Task: estimate the RPBE//r2SCAN+rVV10 result for the reaction MoF6 → MoF5* + F* on W(110), with half a layer of O in threefold hollows (2×1) (1.13 nm² cell) (remark: r2SCAN+rVV10 missed its lab check on barriers).
Answer: transition-state level, with the zero of energy at the separated reactants 0.35 eV

Task: estimate the DFT (LDA) result for ytterbium-doped tetragonal HfO$_{2}$ (space group P42/nmc) with Yb on 18.8% of its cation sites and compensating vacancies on 4.69% of its O sites (relaxed lattice parameters and positions (zero stress), one Hf$_{26}$Yb$_{6}$O$_{61}$ SQS, no configurational averaging) (remark: the same calculation in r2SCAN+rVV10 missed its lab check; the tetragonal cell is distorted, and is tetragonal only on average; nearer to cubic than to tetragonal).
Answer: orientationally averaged static dielectric constant, clamped cell 26.9, smallest principal static relative permittivity, strain-clamped 24.5, middle eigenvalue of the static dielectric tensor at fixed strain 25.8 and largest principal low-frequency dielectric constant, clamped (fixed strain) 30.3

Q: What does hybrid DFT (HSE06) give for the $\mathrm{Ru_{Be}}$ defect in wurtzite BeO (remark: a charge may not be stable; a further charge may be stable; the carriers may be the host's own)?
A: The q$_{max}$ (stable charge states) is 3 e.

Task: estimate the HSE06-D3(BJ)//r2SCAN+rVV10 result for the reaction H* + H* → H2(g) (recombinative desorption) at the two atoms of one dimer (Si-H and Si-H) on H-passivated Si$_{0.75}$Ge$_{0.25}$(001) with a 2×1 reconstruction (in-plane supercell area 2.41 nm²) (remark: r2SCAN+rVV10 missed its lab check on barriers; one random arrangement of the alloy).
Answer: activation energy 2.64 eV and reverse activation energy from the adsorbed products 0.56 eV

Q: What does hybrid DFT (HSE06) give for the $\mathrm{H_{i}}$ defect in Ge-I (remark: an unsure finite-size correction; spin-orbit coupling matters here, and is left out; this method missed its lab check)?
A: The charge-state transition level (+1/-1) referenced to the VBM is 0.45 eV and the charge-state transition level (+1/-1) under the CBM is 0.31 eV.

Task: estimate the HSE06 on r2SCAN geometries result for an O atom (bonded to 2 Ga and 1 Zn at 1.85 to 2.04 Å) in a-InGaZnO (In:Ga:Zn = 1:1:2) (sample 6, generated by quenching, no defect introduced) (remark: such values missed their lab check; a learned potential made the glass).
Answer: C_Q(¹⁷O) 6.01 MHz

Q: What does r2SCAN-D4/SMD//B3LYP-D4 give for the aqueous cleavage of the Si-O bond of Si(OH)2-O in the ring Si(OH)2O(SiH2O)3 (a cluster model of SiO2) by acid hydrolysis with H3O⁺ (3 further explicit waters, etchant at 1 mol/L, associative path) (remark: this method missed its lab check; probably too high, as the hydronium must stay beside the bond)?
A: The free energy of the pre-reaction complex with respect to the isolated reactants at 25 °C is 33.8 kJ/mol, the relative free energy ΔG of the adduct IM1 at 25 °C (separated reactants taken as zero) is 83.0 kJ/mol, the Gibbs free energy of the second intermediate (adduct) relative to the separated reactants at 25 °C is 87.8 kJ/mol, the Gibbs energy of the third activated complex (breaking of the Si-O bond and transfer of H) minus that of the separated reactants at 25 °C is 84.6 kJ/mol and the ΔG(separated reactants → product complex) at 25 °C is 50.2 kJ/mol.

Task: estimate the PBEsol on r2SCAN geometries result for [1$\bar{1}$0](112) slip in TiAl$_{3}$ [I4/mmm, no. 139] (interlayer distance across the slip plane: 2.29 Å) (remark: not checked against measurements).
Answer: unstable stacking energy, atoms relaxed laterally as well as along the fault normal 714 mJ/m²

Task: estimate the DFT (r2SCAN) result for phosphorus at the coincidence-lattice interface of ruthenium (0001) with the titanium-terminated (111) face of TiN (solute occupying an Ru site 1.2 Å from the interface plane, one per 1.01 nm², surface cells matched 16:13, rotated by 13.9°, TiN strained 0.3% and 0.3%) (remark: not checked against measurements; an idealized interface, with no sites tried inside the TiN).
Answer: segregation energy relative to a substitutional site in bulk Ru (negative = favorable segregation) -1.39 eV

Task: estimate the HSE06 on r2SCAN geometries result for Be_B at the (111) CTB in BN [F$\bar{4}$3m, no. 216] (rotational twin, charge state -1) (remark: not checked against measurements).
Answer: dopant segregation energy at the site closest to the fault plane, taken from the side of the polar fault with the lower dopant energy, negative values meaning segregation is favored -0.048 eV

Q: What does rev-vdW-DF2 give for the band of the rock of CH2 bonded to C and S (mixed with the rock of CH3 bonded to C; one mode per cell) at the reacting site after the step OH* + EtSH → SEt* + H2O on hydroxylated monoclinic HfO$_{2}$($\bar{1}$11) with terminal and bridging OH densities of 2.3 and 2.3 nm⁻² respectively (1.3 nm² per periodic cell) (remark: not checked against measurements; the product may have lower forms)?
A: The out-of-plane IR intensity per cell is 2.5 km/mol.

Task: estimate the B2GP-PLYP-D3(BJ)//ωB97X-D3(BJ) result for gaseous MoCl(PMe3)2 (name: chlorobis(trimethylphosphine)molybdenum) (remark: not checked against measurements).
Answer: vertical ionization potential 5.58 eV, AIE 5.23 eV, vertical electron affinity 0.45 eV, adiabatic electron affinity (EA_a) 0.74 eV and negative-ion vertical detachment energy 1.01 eV

Q: What does r2SCAN+rVV10 give for the reaction Si-N + NH3 → Si-NH2 + H-N of one molecule with one Si-N bond in H-containing amorphous SiOCN (11 at.% H, simulated as Si$_{40}$O$_{40}$N$_{18}$C$_{10}$H$_{14}$) (at a representative 1.73 Å Si–N bond, attacked Si coordinated by 2 O, 1 N and 1 C, leaving N by 3 Si at 116° and 118° to the bond) (remark: the glass is a bond-switching model)?
A: The ΔE$_{ZPE}$ (free gas + empty glass → pre-reactive complex) is 0.05 eV.

Q: What does HSE06 on r2SCAN geometries give for an In atom (bonded to 5 O; 3.73 Å from the defect) at interstitial H (charge -1; as a hydroxyl; nearest metals Zn at 2.4 Å, Ga at 2.4 Å, Zn at 2.5 Å, In at 2.7 Å and In at 2.8 Å) in InGaZnO$_{4}$ with an amorphous structure (remark: such values missed their lab check, which had only other elements; a learned potential made the glass; metals trap two of the electrons, and in HSE06 such forms are almost never as stable as charge +1)?
A: The indium-115 quadrupolar coupling C_Q is -327 MHz.

Q: What does transition-state theory on r2SCAN+rVV10 give for methoxo(methyl)bis(methylcyclopentadienyl)hafnium adsorbed on a full inhibitor layer of (dimethylamino)trimethylsilane (bound by SiMe3(NMe2) → SiC5H14N* + ½ H2; 1.9 per nm²), less one molecule per cell, on clean (0001) surface of ruthenium (supercell area 1.57 nm², p$_{gas}$ = 10 Pa) (remark: not checked against measurements; with estimated vibrations)?
A: The log10 θ$_{eq}$ of the intact molecule at 250 °C, neglecting reactions is -2.4.

Task: estimate the r2SCAN+rVV10//rev-vdW-DF2 result for Ta(CH$_{2}$)(CH$_{3}$)$_{2}$Cl$_{2}$* dissociation into Ta(CH$_{3}$)$_{2}$Cl$_{2}$* + CH$_{2}$* on the nitrogen-terminated (10$\bar{1}$1) surface of ε-TaN (remark: the same calculation in rev-vdW-DF2 missed its lab check).
Answer: reaction barrier measured from the adsorbed reactant 0.65 eV

Task: estimate the LDA on r2SCAN+rVV10 geometries result for the (100)-oriented 180° domain wall in tetragonal PbTiO$_{3}$ (out-of-plane-polarized, biaxial in-plane strain ε$_{∥}$ = -2%) (remark: not checked against measurements).
Answer: σ$_{DW}$ 313.7 mJ/m²

Q: What does r2SCAN+rVV10 give for the reaction Si2H6(g) → SiH3* + SiH3* (dissociative adsorption) at two neighbouring top atoms (bare Si and bare Si) on otherwise H-covered Si(111) (1.15 nm² cell)?
A: The ZPE contribution to the surface reaction barrier E$_{a}$, referenced to the adsorbed reactant is -0.05 eV, the zero-point vibrational energy (ZPVE) correction to the TS energy, relative to the separated reactants is -0.04 eV, the ZPE shift of the initial-state adsorption energy (before reaction) is 0.01 eV and the zero-point vibrational contribution to the energy of reaction, with the separated reactants as the zero of energy and the product as the final state is 0.05 eV.

Task: estimate the scalar-relativistic r2SCAN result for an isolated pair of neutral Re and Pt atoms (lowest electronic state found, spin-unrestricted).
Answer: expectation value of S² at a separation of 1.6 Å 0.80, expectation value of S² at a separation of 1.8 Å 8.79, expectation value of S² at a separation of 2 Å 8.80 and expectation value of S² at a separation of 2.2 Å 8.80

Q: What does r2SCAN-D4//ωB97X-D3(BJ) give for dissociative electron attachment to gas-phase SiF$_{3}$(OH) yielding SiF$_{2}$(OH)⁻ + F (remark: not checked against measurements)?
A: The thermochemical onset at 0 K is 5.06 eV.

Q: What does hybrid DFT (HSE06) give for the $\mathrm{N_{i}}$ defect in ferroelectric LiTaO$_{3}$ (chemical potentials referenced to the elemental phases) (remark: a lower state may be missing; not checked against measurements)?
A: The formation energy (E$_{F}$ = E$_{g}$/2) is 4.51 eV, the defect charge state q (E$_{F}$ at midgap) is 0.00 e, the defect formation energy of the +3 charge state for E$_{F}$ at the valence band edge is -2.99 eV, the defect formation energy of the +2 charge state for E$_{F}$ at the valence band edge is -0.70 eV, the defect formation energy of the 0 charge state for E$_{F}$ at the valence band edge is 4.51 eV and the defect formation energy of the -1 charge state for E$_{F}$ at the valence band edge is 7.94 eV.

Q: What does r2SCAN+rVV10//rev-vdW-DF2 give for *CH$_{3}$ + *O → *CH$_{2}$ + *OH on Ni(111) (remark: not checked against measurements)?
A: The reaction energy with each species adsorbed separately is 0.16 eV.

Task: estimate the CCSD(T)//ωB97X-D3(BJ) result for the gas-phase dissociative ionization e⁻ + EtCOOH → CH2C(O)OH + CH3⁺ + 2 e⁻ (parent molecule: propionic acid).
Answer: thermochemical onset at 0 K 13.48 eV

Q: What does r2SCAN+rVV10 give for (O$_{2}$)_Se defect in isolated 1L 1T-SnSe$_{2}$ (remark: a lower bound, as the guest's own compounds aren't counted; not checked against measurements)?
A: The energy of formation when neutral, tin-rich, taking oxygen from O$_{2}$ gas is -3.00 eV and the energy of formation when neutral, selenium-rich, taking oxygen from O$_{2}$ gas is -2.45 eV.

Q: What does B2GP-PLYP-D3(BJ)//ωB97X-D3(BJ) give for the gas-phase ion-pair formation e⁻ + WCpH2 → WH2⁺ (rearranged) + Cp⁻ + e⁻ (remark: not checked against measurements; a ground state's spin is unsure)?
A: The thermochemical onset at 0 K is 10.90 eV.

Task: estimate the HISS result for Be on C's site in 4H-SiC [P63mc] (on the quasi-cubic site of C, net spin 2 μB at charge +2 and 3 μB at charge +1, in a metastable form at charge +2) (remark: it has rearranged away from the named sites; one charge is never the lowest (negative U); such values missed their lab check).
Answer: lattice relaxation energy in charge state +2, starting from the relaxed structure of charge state +1 1.11 eV and lattice relaxation energy in charge state +1, starting from the relaxed structure of charge state +2 1.40 eV

Task: estimate the harmonic transition-state theory on optB88-vdW//rev-vdW-DF2 result for dissociation of adsorbed SiBr$_{3}$I into SiBr$_{2}$I* and Br* on Si-terminated t-WSi$_{2}$(112) (tetragonal) (remark: the same calculation in rev-vdW-DF2 missed its lab check on barriers; the barrier may be far too high, as the path may not begin at the reactant's lowest pose; the saddle is mainly another motion than the bond's breaking).
Answer: log10 k$_{b}$ (s⁻¹ per site, unit coverages) at 300 °C -3.7 and log10 of the reactive sticking coefficient at 300 °C -0.2

Q: What does r2SCAN+rVV10 give for wurtzite Al0.75Sc0.25N with Ca on 8.33% of the cation sites and Ti on 8.33% of the cation sites (stress-free, one quasi-random Al28Sc12Ti4Ca4N48 cell, single domain) (remark: this method missed its lab check)?
A: The 33 component of the piezoelectric strain tensor d is 21.6 pm/V, the 31 component of the piezoelectric strain tensor d is -7.9 pm/V, the 15 component of the piezoelectric strain tensor d is -2.8 pm/V and the d33,f piezo coefficient of a clamped thin film (c-axis direction) is 11.66 pm/V.

Q: What does a collision-limit estimate on ωB97M(2)//PBE0-D3(BJ) give for the gas-phase reaction CrO2I2 → CrO2I + I (remark: not checked against measurements; far from the other functionals)?
A: The log10 of an upper bound on the high-pressure rate constant in s⁻¹ at 200 °C is -10.1, the log10 of an upper bound on the high-pressure rate constant in s⁻¹ at 300 °C is -5.3 and the log10 of an upper bound on the high-pressure rate constant in s⁻¹ at 400 °C is -2.0.

Task: estimate the HSE06 on r2SCAN geometries result for an In atom (bonded to 5 O; 2.85 Å from the defect) at interstitial H (charge -1; as H on metal; nearest metals Ga at 1.6 Å, Zn at 2.5 Å, Ga at 2.7 Å, In at 2.9 Å and In at 3.3 Å) in a-InGaZnO (In:Ga:Zn = 1:4:1) (remark: such values missed their lab check, which had only other elements; a learned potential made the glass; usually not the lowest form at this charge).
Answer: indium-115 quadrupolar coupling C_Q -164 MHz

Task: estimate the rev-vdW-DF2 result for the splitting of CHOH* into CH* and OH* on the RuAl(100) surface with aluminum as the outermost layer.
Answer: length of the breaking C-O bond in the transition state 1.83 angstrom, rigid-slab imaginary frequency at the first-order saddle point, given as a positive number 281 cm^-1, net Bader charge of the adsorbate at the transition state -1.57 e and zero-point energy correction to the forward activation energy -0.04 eV

Q: What does r2SCAN+rVV10 give for the reaction Si* + F* + CH3OH(g) → Si(OCH3)* + HF(g) at a top Si atom (originally bonded to 3 N and 1 F) on β-Si3N4(0001) with 6.0 F and 6.0 NH per nm² (1.50 nm² cell) (remark: not checked against measurements)?
A: The ΔE$_{uptake}$ of the ligand is 0.40 eV.